Simulation summary

isolated system of one neutral argon atom and one neutral iron atom, lowest electronic state found, relative to the separate atoms | scalar-relativistic CCSD(T) (remark: not checked against measurements) | E_int at R = 2 Å 1.883 eV | E_int at R = 2.4 Å 0.762 eV | E_int at R = 2.6 Å 0.511 eV | E_int at R = 2.8 Å 0.325 eV | E_int at R = 3 Å 0.202 eV
the reaction Si2* → 2 Si* on Al-terminated Al3Ti(110) | optB88-vdW//rev-vdW-DF2 (remark: not checked against measurements) | ΔE_rxn (species adsorbed separately) -0.15 eV
β-Si3N4(0001) with 6.0 NH2 and 6.0 NH per nm², gain peak (mostly the N-H stretch of hydrogen-bonded NH2 bonded to two Si) in the infrared difference spectrum (after less before, reacting groups only, field normal to the surface, 20 cm-1 line width) of the step N-H* + MoF6 → N-MoF5* + HF, 1.5 nm² cell | r²SCAN+rVV10 (remark: such values missed their lab check in r2SCAN+rVV10; the product may have lower forms) | harmonic frequency 3005 cm^-1
amorphous SiO2 surface bearing 4.1 OH per square nanometre, etch step (*O)2SiF2 + HF(g) → (*O)SiF3 + *OH (HF breaking the Si-O back bond, with a neighbouring group of the surface as the proton's relay; once the site has reacted with 1 HF), at a site where one Si atom starts bonded to F at 1.57, F at 1.58, O at 1.59, O at 1.61 Å, 1.45 nm² cell | rev-vdW-DF2//r²SCAN+rVV10 (remark: r2SCAN+rVV10 missed its lab check on barriers; a lower path may exist; one patch of a glass that a learned potential made; one site of one small amorphous model; the surface is metastable, as it has a lower form) | forward activation barrier starting from the adsorbed reactant 1.95 eV | TS energy relative to separated reactants 1.34 eV | barrier height for the reverse reaction 1.70 eV
the aqueous cleavage of the Ge-Ge bond of GeHF2-GeH3 (a cluster model of germanium) by F⁻, 3 further explicit waters, etchant at 1 mol/L, associative path | PBE0-D3(BJ)/SMD//B3LYP-D4 (remark: this method missed its lab check; the change with temperature is unreliable; B3LYP-D4 and ωB97M-V disagree, so the saddle may be misplaced; ωB97M-V's barriers for Ge and SiGe are far above those from measured etch rates) | log10 of the Eyring rate constant per bond (s⁻¹) at 80 °C and 1 M etchant -8.0
isolated system of one neutral titanium atom and one neutral lead atom, lowest electronic state found, relative to the separate atoms | scalar-relativistic Hartree-Fock (remark: not checked against measurements; lacks spin-orbit coupling, which matters here) | E_int at R = 1 Å 197.0 eV | E_int at R = 1.1 Å 133.3 eV | E_int at R = 1.2 Å 91.72 eV | E_int at R = 1.3 Å 63.57 eV | E_int at R = 1.4 Å 44.39 eV | E_int at R = 1.5 Å 30.74 eV
monoclinic Ni5Sb2 (C2/m), r2SCAN structure, axes b < c < a | LAK + Boltzmann transport with a constant relaxation time (remark: the same calculation in r2SCAN missed its lab check on Hall coefficients for a constant mean free path; the mean Hall coefficient's sign depends on the scattering that is assumed) | orientationally averaged weak-field ordinary Hall coefficient at 295 K 0.424 ×10⁻¹⁰ m³/C
InP, O_P, charge +1, no free-carrier scattering, 1e20 defects/cm³ | HSE06 (partly with r²SCAN force constants) + T-matrix and Boltzmann transport (remark: the same calculation in r2SCAN missed its lab check on dopants that give free carriers; the defect's scattering is probably a little low; the change in the bonds probably reaches beyond the atoms calculated) | average inverse phonon lifetime due to defects at 0.5 THz 0.0040 ns⁻¹ | average inverse phonon lifetime due to defects at 1 THz 0.17 ns⁻¹ | average inverse phonon lifetime due to defects at 1.5 THz 2.5 ns⁻¹ | average inverse phonon lifetime due to defects at 2 THz 17 ns⁻¹ | average inverse phonon lifetime due to defects at 3 THz 27 ns⁻¹
wurtzite BeO (P63mc), vacancy on O's site, charge +2, no free-carrier scattering, 1e20 defects/cm³ | PBEsol (partly with r²SCAN force constants) + T-matrix and Boltzmann transport (remark: the same calculation in r2SCAN missed its lab check on dopants that give free carriers; the defect's scattering is probably a little low; a lower structure may have been missed; this charge state may not be the stable one) | average inverse phonon lifetime due to defects at 3 THz 2.0 ns⁻¹ | average inverse phonon lifetime due to defects at 4 THz 6.6 ns⁻¹ | average inverse phonon lifetime due to defects at 6 THz 42 ns⁻¹ | average inverse phonon lifetime due to defects at 8 THz 130 ns⁻¹ | average inverse phonon lifetime due to defects at 12 THz 140 ns⁻¹ | average inverse phonon lifetime due to defects at 16 THz 160 ns⁻¹
Cu_6/GaN(10-10) (clean surface), unreacted with the surface | PBEsol (remark: the same calculation in r2SCAN+rVV10 missed its lab check) | energy of the heaped or upright form less the flat-lying form 0.02 eV
Si(100)-(2×1):H (one H on each dimer atom) with 5.1 H per nm² replaced by Cl, reaction H(surface) + 1/2 Cl2(g) → Cl(surface) + 1/2 H2(g), 1.18 nm² cell | HSE06//r²SCAN+rVV10 (remark: r2SCAN+rVV10 missed its lab check on metals) | average reaction energy from zero to this coverage -1.60 eV
bare W(110) surface, surface W atom (bonded to 10 W, and to C and S of the adsorbate; 0.1 Å above the adsorbate-free surface's top heavy atom) beside reacted thiophene (split into C4H4 (on W) and S (on W)), coverage 0.88 per nm² | r²SCAN on r²SCAN+rVV10 geometries (remark: other products may be lower) | Bader atomic charge q(W) in the electronic ground state 0.52 e | Bader charge on core-ionised W, counting the hole's positive charge -0.07 e